formula & case & functional & remark & avg. effective CN of Y & ⟨d_bond⟩ of Y [Å] & mean Y Bader charge [e] & shortest Y–Y distance [Å] & minimum distance between Y and the oxygen vacancy [Å] & mean Δ(bond vector) far from dopants [Å] \\
\hline
t-Hf0.5Zr0.5O2 (101) slab in vacuum (P42/nmc, 6 cation layers) & indexed on a 3.6 × 3.6 × 5.2 Å cell, Hf and Zr in alternate planes, 1×2 cell, bare, doped with 2 Y for Hf and 1 O vacancy per 90 Å² cell, dopants in the second cation layer at the face with the lower vacuum level before doping & r²SCAN+rVV10 & not checked against measurements & 7.7 & 2.332 & 2.26 & 7.16 & 3.99 & 0.03 \\